DFT results

* BiSbTe₃ (space group P2/m, no. 10), magnesium at the antimony position (Mg_{Sb}), an ordered alloy: DD-RSH-CAM nearest-neighbour Mg–Te distance, charge state -1 2.93 angstrom, displacement of Mg from the lattice site in charge state -1 0.05 angstrom